DFT results

Sc$_2$IrAl intermetallic in P4/mmm, neutral Al monovacancy, 32-atom cell, chemical potentials of the pure elements by PBEsol → formation energy E$_f$ 1.68 eV
Ir3CoSi2 in Pmc21, neutral Ir vacancy (next to 8 Ir and 5 Si), 24-atom cell by r2SCAN → DOS within ~0.4 eV of E$_F$ 0.529 states/eV per atom, degree of spin polarisation around E$_F$ -13.90 %, net spin magnetisation per cell 6.082 μB, largest local magnetic moment (spin contribution) 1.618 μB